formula & space group & theory & remark & heat of formation [eV per atom] \\
\hline
AlPS₄ & No. 82 & r2SCAN & - & -0.71 \\
AuPdAgIn & No. 47 & HSE06 & - & -0.36 \\
Hf₂GaC & No. 194 & PET-OMAD-S (machine-learned potential) & - & -0.81 \\
ScPd₂Sb & No. 139 & LDA & - & -0.87 \\
HfAuGa & P-6m2 & LDA & doubtful: the cell's symmetry or starting geometry may have kept it from a lower structure & -0.60 \\
BaMgAl3 & I-4m2 & LAK & - & -0.21 \\
BaCuZnGa & No. 160 & PBEsol & - & -0.24 \\
Sc₂SnC & No. 166 & SevenNet-0 (machine-learned potential) & - & -0.74 \\